Formula  Symmetry  Theory  Remark  Result
tantalum tungsten chromium nitride (TaWCrN₃)  No. 156  r²SCAN  -  volume 10.1 A^3/atom
Hf6FeGa2  P-62m  GGA-PBE  -  calculated electronic band gap 0.00 eV
potassium sodium manganese fluoride (KNaMnF₄)  No. 107  r²SCAN  doubtful: it includes the strain energy of another functional's geometry  enthalpy of formation -2.89 eV per atom
Pd-Ag-Cu-Sn compound PdAg₂Cu₃Sn₂  No. 6  GGA-PBE  -  enthalpy of formation -0.06 eV per atom